{"formula": "tetragonal Cu4Ag2Ni", "sg": "I4mm", "case": "neutral antisite Ni on the Cu sublattice (next to 12 Cu and 1 Ni), simulation box of 35 atoms", "xc": "optPBE-vdW", "density of states N(E) averaged over approximately EF ± 0.4 eV [states/eV per atom]": 0.476}
{"formula": "orthorhombic AlGa2Au3", "sg": "Pmmn", "xc": "PBEsol", "lowest optical phonon frequency at Γ (imaginary shown as negative) [cm-1]": 41.55}
{"formula": "(10-10) trigonal Ga6RhSr2 surface", "sg": "P-3m1", "case": "film thickness 5.2 Å", "xc": "r2SCAN", "remark": "doubtful: it includes the strain energy of another functional's geometry", "surface energy per unit area [J m⁻²]": 0.54}
{"formula": "Sc3In2Al", "sg": "P4/mmm", "case": "Cd substituting for In, 1 in 8", "xc": "rVV10", "remark": "doubtful: it includes the strain energy of another functional's geometry", "ΔE_sub [eV]": 0.20}
{"formula": "Sc4Cu2GaAl", "sg": "R-3m", "case": "Zn substituting for Al, 1 in 4", "xc": "PBEsol", "density of states N(E) averaged over approximately EF ± 0.4 eV [states/eV per atom]": 0.794}
{"formula": "CsRbTlSb", "sg": "Imm2", "case": "(010) surface, 9.3 Å film", "xc": "HSEsol", "calculated minimum direct energy gap [eV]": 0.532}
{"formula": "orthorhombic Sn2Cu", "sg": "Pnma", "xc": "HSE06", "remark": "doubtful: it includes the strain energy of another functional's geometry", "E_f [eV/atom]": 0.07}
{"formula": "CdRh2O4", "sg": "Fd-3m", "case": "neutral Rh-on-Cd antisite, 28-atom cell", "xc": "mTASK", "calculated width of the largest electronic gap close to EF [eV]": 1.298, "calculated electronic gap between occupied and empty levels [eV]": 1.298}
{"formula": "monoclinic HfZn2O4", "sg": "C2/m", "case": "N substitutional on O (3-fold site), substitution level 1/20", "xc": "HSE06", "lattice parameter along the a axis [Å]": 11.21, "length of lattice vector b [Å]": 3.267, "c-axis lattice parameter [Å]": 5.191, "mean dopant-site bond length (CN = 3) [Å]": 2.090, "change in average atomic volume [%]": 0.474}
{"formula": "rhombohedral Al3Ag2", "sg": "R-3m", "xc": "PBEsol", "density of states N(E) averaged over approximately EF ± 0.2 eV [states/eV per atom]": 0.336}
{"formula": "(0 1 0) monoclinic SnSi6C surface", "sg": "Cm", "case": "film thickness 9.1 Å", "xc": "r2SCAN", "average nearest-neighbour interatomic distance [Å]": 2.125, "film thickness t from the outermost nuclear positions [Å]": 8.230, "smallest interatomic separation [Å]": 1.785}
{"formula": "orthorhombic SnHgEuS4", "sg": "Ama2", "case": "Ag substitutional on Hg, substitution level 1/4", "xc": "r2SCAN", "density of states N(E) averaged over approximately EF ± 0.4 eV [states/eV per atom]": 0.713, "DOS spin polarization near EF [%]": 99.86, "total spin magnetic moment of the cell [μ_B]": 27, "maximum local spin moment [μ_B]": 6.733}
{"formula": "La2CaP", "case": "(11-20)-oriented slab, around 8 Å in thickness, indices relative to the ordered structure's axes", "xc": "HSE06", "remark": "doubtful: this k-mesh is coarse for a metal", "workfunction [eV]": 2.77}
{"formula": "monoclinic PbBa7Si4O16", "sg": "Pm", "xc": "WC", "remark": "doubtful: it includes the strain energy of another functional's geometry", "enthalpy of mixing ΔH_mix from the Pnma end members Ba2SiO4 and Pb2SiO4 [meV/atom]": -2.007}
{"formula": "SnPd2Hf", "case": "(110)-oriented slab, around 9 angstroms thick, outermost hafnium swapped out for magnesium", "xc": "HSEsol", "workfunction [eV]": 4.46}
{"formula": "tetragonal Zn2Pd9Pt", "sg": "P4/mmm", "case": "neutral vacant Pt site, simulation box of 48 atoms", "xc": "r2SCAN", "avg. 1NN radial relaxation around the defect (+ outward, − inward) [Å]": -0.037, "maximum change in position of a host atom [Å]": 0.064}
{"formula": "(0 1 0) orthorhombic SnBaS3 surface", "sg": "Pnma", "case": "film thickness 5.9 Å", "xc": "r2SCAN", "ionization potential [eV]": 5.82}
{"formula": "GaAlPSb", "sg": "Cm", "case": "(010) surface, 6.1 Å film", "xc": "r2SCAN", "surface energy per unit area [J m⁻²]": 0.64}
{"formula": "monoclinic NaH4AsO5", "sg": "P21/m", "case": "N substitutional on O (next to 1 As and 3 H), 10% N doping", "xc": "HSE06", "remark": "doubtful", "calculated width of the largest electronic gap close to EF [eV]": 2.452}
{"formula": "orthorhombic Hf2O", "sg": "Pnnm", "case": "N substitutional on O, substitution level 1/8", "xc": "HSE06", "ΔE_sub [eV]": 1.45}
{"formula": "monoclinic NiScF5", "sg": "C2/c", "xc": "PBEsol", "remark": "not the ground state", "calculated electronic gap between occupied and empty levels [eV]": 1.146}
{"formula": "tetragonal PdIrY2C", "sg": "P4/mmm", "case": "neutral vacant Pd site, simulation box of 40 atoms", "xc": "r2SCAN", "avg. 1NN radial relaxation around the defect (+ outward, − inward) [Å]": 0.005, "maximum change in position of a host atom [Å]": 0.055}
{"formula": "Cu3Au-type SnNi3", "case": "Rh substitutional on Sn, substitution level 1/8", "xc": "r2SCAN", "ΔE_sub [eV]": 1.54}
{"formula": "tetragonal Sn2AlMgSr", "sg": "I-4m2", "case": "Ga substitutional on Sn, substitution level 1/10", "xc": "PET-MAD-S 1.6 (machine-learned potential)", "ΔE_sub [eV]": -0.07}
{"formula": "Y3AuAl3Ge2", "sg": "P31m", "case": "Sr substituting for Y, 1 in 9", "xc": "r2SCAN+D3(BJ)-ATM", "density of states N(E) averaged over approximately EF ± 0.4 eV [states/eV per atom]": 0.401}
{"formula": "monoclinic AlGa2N2As", "sg": "Pm", "case": "neutral antisite Al on the Ga sublattice (site 3 of 4), 24-atom cell, μi = μi(pure element)", "xc": "mBEEF", "remark": "doubtful: it includes the strain energy of another functional's geometry", "E_f [eV]": -1.22}
{"formula": "(1 1 0) cubic Mo3Ti surface", "sg": "Fm-3m", "case": "film thickness 6.6 Å", "xc": "HSE06", "workfunction [eV]": 4.66}
{"formula": "trigonal BiSc2Ba3O9", "sg": "P-3m1", "case": "neutral vacant Ba site (site 2 of 2), 30-atom cell, μi = μi(pure element)", "xc": "HSE06", "remark": "doubtful: it includes the strain energy of another functional's geometry", "E_f [eV]": 11.12}
{"formula": "orthorhombic SnSi3CGe3", "sg": "Pmm2", "xc": "r2SCAN", "E_f [eV/atom]": 0.26}
{"formula": "tetragonal Pd4La2Sb3As", "sg": "P-4m2", "case": "neutral antisite Sb on the Pd sublattice (site 3 of 3), 30-atom cell, μi = μi(pure element)", "xc": "r2SCAN+SOC", "remark": "doubtful: it includes the strain energy of another functional's geometry", "E_f [eV]": 3.07}
{"formula": "Ti4CuGa5", "sg": "P4/m", "xc": "MS0", "density of states N(E) averaged over approximately EF ± 0.2 eV [states/eV per atom]": 0.571}
{"formula": "orthorhombic AuPd4La2Sb3", "sg": "C222", "case": "Pt substitutional on Pd (site 2 of 3), substitution level 1/12", "xc": "PBEsol", "lattice parameter along the a axis [Å]": 6.401, "length of lattice vector b [Å]": 6.461, "c-axis lattice parameter [Å]": 10.50, "mean dopant-site bond length (CN = 4) [Å]": 2.652, "change in average atomic volume [%]": 0.057}